nonpolar Pbcn phase of HfO2 with 3.12% of the cations replaced by Al, 3.12% by Sc and 1.56% of the O atoms removed for charge neutrality, relaxed lattice parameters and positions (zero stress), one Hf30AlScO63 SQS, no configurational averaging
functional: DFT-r2SCAN
remark: not checked against measurements
E − E_Pca2_1: 21.1 meV per formula unit

Cl at the Σ7 (321)[-111] symmetric tilt grain boundary in fcc Ir, substituting for Ir 1.8 Å from the boundary plane, one solute atom per 0.83 nm²
functional: DFT-r2SCAN
remark: this method missed its lab check
ΔE_seg (bulk Ir substitutional reference, negative = exothermic segregation): -1.42 eV

amorphous InGaZnO4 of low density (5.53 g/cm³), H atom (neighbours Ga at 1.67 Å (which has 4 O), Ga at 1.97 Å (4 O); nearest O at 2.48 and 2.58 Å) at interstitial H (charge -1; as H on metal; nearest metals Ga at 1.7 Å, Ga at 2.0 Å, Zn at 2.9 Å, Ga at 2.9 Å and Ga at 3.4 Å)
functional: LAK on r2SCAN geometries
remark: such values missed their lab check, which had only other elements; a learned potential made the glass; usually not the lowest form at this charge; includes a lasting rearrangement of the glass
²H quadrupole coupling constant C_Q: 0.071 MHz
electric field gradient asymmetry parameter: 0.02

N-(trimethylsilyl)dimethylamine on clean W(110), non-dissociative adsorption, θ = 0.88 nm⁻²
functional: rev-vdW-DF2
length of the shortest adsorbate-to-surface N-W bond: 2.44 Å

amorphous In-Ga-Zn oxide (In:Ga:Zn = 2:2:1), O atom (neighbours Zn at 1.93 Å (which has 4 O), Zn at 1.96 Å (4 O), In at 2.05 Å (6 O); 2.9 Å from the defect) at interstitial H (charge -1; as H on metal; nearest metals In at 1.8 Å, Ga at 2.7 Å, In at 2.9 Å, Ga at 3.3 Å and Ga at 3.7 Å)
functional: HSE06 on r2SCAN geometries
remark: such values missed their lab check; a learned potential made the glass; usually not the lowest form at this charge; includes a lasting rearrangement of the glass
¹⁷O QCC (C_Q): 4.64 MHz
electric field gradient asymmetry parameter: 0.48

Ru (space group P63/mmc), adsorbed atomic H on the (0001) surface, unreconstructed, with the A step (close-packed, with a square microfacet), on the vicinal (01-19) surface with terraces 10.5 Å wide on average, between A and B steps in turn, one H per 8.1 Å of step, with H in the terrace's middle, bonded to 1 Ru of the terrace
functional: DFT-PBEsol
z − z(unrelaxed terrace): 1.58 Å
minimum H-Ru distance: 1.64 Å

Pca2_1 ZrO2 (111) slab in vacuum (2 cation layers), [001] polar axis, 1×2 in-plane cell, O²⁻ excess on the positive side and deficit on the negative side of 1 each per 92 Å² cell, sides defined by the as-cut polarization
functional: r2SCAN+rVV10
remark: not checked against measurements; the film left that phase as it relaxed, and what it became depends on the search
vertical distance from cation layer 1 to cation layer 2, counted from the surface with positive bound charge: 2.983 Å

Ge–Sn pair (neutral atoms, isolated), most stable electronic state found within the spin-unrestricted approach
functional: scalar-relativistic CCSD(T)
remark: unlike r2SCAN's
excess of α over β electrons at an interatomic distance of 2 Å: 0.00

gas-phase protolysis Cu(Me-amd) + HCOOH → Cu(HCOO) + HMe-amd, HMe-amd: N,N'-dimethylacetamidine, Me-amd: N,N'-dimethylacetamidinate
functional: ωB97X-D3(BJ)
length of the reacting Cu–N bond in the first reactant: 2.03 Å
MBO of the reacting Cu–N bond in reactant 1: 0.94
Hirshfeld stockholder charge of the first reactant's copper atom: 0.38 e
H–O interatomic distance for the bond undergoing reaction in the second reactant: 0.97 Å
Mayer bond order of the second reactant's reacting hydrogen–oxygen bond: 0.95

Y-substituted polar orthorhombic Hf0.5Zr0.5O2 with Y on 6.25% of cation sites, having compensating vacancies on 1.56% and uncompensated vacancies on 1.56% of its O sites, zero external stress, single Hf15Zr15Y2O62 SQS cell, concerted ferroelectric switching by O migration across the cation layers via Pbcm
functional: HSE06 on r2SCAN+rVV10 geometries
computed band gap Eg (at the transition state): 1.64 eV

β-silicon carbide, point defect Al_{i}, [defect] = 1×10²⁰ cm⁻³, q = +3, ignoring scattering from mobile carriers
functional: HSE06 (partly with r2SCAN force constants) + T-matrix and Boltzmann transport
remark: the same calculation in r2SCAN missed its lab check on dopants that give free carriers; the defect's scattering is probably a little low; may not be converged in the phonon mesh
suppression of the phonon thermal conductivity at 300 K: 45 %
300 K thermal resistivity rise due to defects: 1.5 m K/kW

Si(001)-(2×1):H surface (termination intact outside the sites involved), band of the scissor of BH2 bonded to Ge and Si (one mode per cell) at the reacting site after the step BH3(g) → BH2* + H* (at the two atoms of one dimer (bare Si and bare Ge)), slab model with a cell area of 2.4 nm²
functional: r2SCAN+rVV10
remark: the product may have lower forms
harmonic frequency: 1076 cm⁻¹
harmonic vibrational frequency upon H-to-D isotopic substitution: 811 cm⁻¹

tungsten carbide (space group P-6m2), WC-type phase, stretched in the [10-10] direction under uniaxial stress conditions
functional: DFT-PBEsol
true stress at 1% elongation: 6.26 GPa
true stress at 2.5% elongation: 15.3 GPa
true stress at 5% elongation: 29.1 GPa
true stress at 7.5% elongation: 41.4 GPa
true stress at 10% elongation: 52.2 GPa
true stress at 12.5% elongation: 61.1 GPa

[NH2I]⁻ (loose complex) → H⁻ + NHI in the gas phase
functional: ωB97M-V//ωB97X-D3(BJ)
remark: not checked against measurements
ΔE_diss(0 K): 4.81 eV

HCHO adsorbed on δ-Ni2Si(100) (b < a < c setting) with Ni termination
functional: optB88-vdW//rev-vdW-DF2
remark: the same calculation in rev-vdW-DF2 missed its lab check on binding energies
free energy of adsorption with harmonic vibrational contributions at 200 °C and 10 Pa: 0.18 eV
free energy of adsorption with harmonic vibrational contributions at 300 °C and 10 Pa: 0.43 eV
free energy of adsorption with harmonic vibrational contributions at 400 °C and 10 Pa: 0.68 eV

the gas-phase insertion HfCl4 + SiCl2 → Hf(SiCl3)Cl3
functional: ωB97M-V//ωB97X-D3(BJ)
remark: this method missed its lab check on transition metals' reaction enthalpies; the bond is only partly broken in the product
molar reaction enthalpy ΔrH at T = 298 K: -31.3 kJ/mol
free enthalpy of reaction ΔrG at 100 °C and 1 bar: 28.2 kJ/mol
free enthalpy of reaction ΔrG at 200 °C and 1 bar: 45.2 kJ/mol
free enthalpy of reaction ΔrG at 300 °C and 1 bar: 62.0 kJ/mol
free enthalpy of reaction ΔrG at 400 °C and 1 bar: 78.8 kJ/mol

Hf0.5Zr0.5O2:Ba (Pca2₁, 3.12% cation-site substitution, 1.56% of O sites vacant for charge balance), (111) film, in-plane biaxial strain +1%, a single quasi-random Zr16Hf15BaO63 configuration
functional: DFT-r2SCAN
remark: not checked against measurements
lattice parameter a: 5.310 Å
unit-cell parameter b: 5.077 Å
c-axis lattice parameter: 5.120 Å

Er-doped m-Hf0.5Zr0.5O2 (P21/c), 6.25 cat% Er, with 1.56% compensating O vacancies, Hf15Zr15Er2O63 SQS supercell, one configuration, matched to the polar phase's (001) plane at 0% biaxial strain, own lowest-energy orientation
functional: r2SCAN+rVV10
effective coordination number of oxygen: 3.4
average bond length of O: 2.134 Å

trinickel silicide (space group Pm-3m), B hopping between interstitial positions
functional: RPBE + harmonic transition-state theory on rescaled r2SCAN geometries and vibrations
remark: not checked against measurements; most of the impurity would be trapped at vacancies, so a measured diffusivity would be lower
common logarithm of the diffusion constant in m² s⁻¹ at 100 °C: -22.7
common logarithm of the diffusion constant in m² s⁻¹ at 400 °C: -14.9
common logarithm of the diffusion constant in m² s⁻¹ at 800 °C: -11.3
Arrhenius activation energy Ea of diffusion at 400 °C: 1.29 eV
log10 of the diffusion pre-exponential factor D0 (m²/s) at 400 °C: -5.3

amorphous Al2O3 with 7.2 F per nm², reaction Al* + F* + HI(g) → AlI* + HF(g) at a top Al atom (originally bonded to 2 O and 2 F), 1.11 nm² cell
functional: rev-vdW-DF2//r2SCAN+rVV10
remark: not checked against measurements; one patch of a glass that a learned potential made; the surface is metastable, as it has a lower form
reaction energy of ligand uptake: 0.38 eV

hydrolysis of the Zr–N bond by liquid water in the Zr(OH)3-NHZr(OH)3 cluster model of an oxidized zirconium nitride surface, pure-water hydrolysis, 3 explicit water molecules added
functional: ωB97M-V/SMD//B3LYP-D4
remark: this method missed its lab check; no saddle was found, so a constrained structure stands in for it; includes the metal's uptake of water; the metal may hold too few waters; forms with a further bridge, which can be much lower, were left out
classical barrier height for Zr–N bond rupture relative to separated reactants: -136.4 kJ/mol

gas-phase negative ion formation via e⁻ + SnClI3 → SnClI2 + I⁻
functional: B2GP-PLYP-D3(BJ)//ωB97X-D3(BJ)
remark: not checked against measurements
thermochemical reaction threshold ΔE(0 K): -0.58 eV

bixbyite yttrium oxide, point defect v_{O}, total spin moment of 1 μB in the +1 charge state and 0 μB in the 0 charge state
functional: DFT-HSE06
remark: the host also self-traps holes; such values missed their lab check
photoluminescence linewidth at 0 K for recombination of a valence-band hole with the defect in charge state 0: 0.47 eV

gaseous GeH3(CF3), name: (trifluoromethyl)germane
functional: ωB97X-D3(BJ)
centre-to-ligand Ge–H distance: 1.527 Å
germanium–carbon distance: 2.002 Å
C-Ge-H bond angle: 107 degrees
bond angle ∠(H–Ge–H): 112 degrees